{"compound": "reaction Me-amd* → CH3NC(CH3)NCH2* + H* on Ru(10-15)", "system": "Me-amd: N,N'-dimethylacetamidinate", "method": "rev-vdW-DF2", "carbon-hydrogen distance in the activated complex (bond being broken) [Å]": 1.54, "TS imaginary mode frequency with a frozen slab (absolute value) [cm^-1]": 991, "net atomic Bader charges summed over the adsorbate in the transition state [e]": -0.44, "change in forward activation energy on including zero-point energy [eV]": -0.18}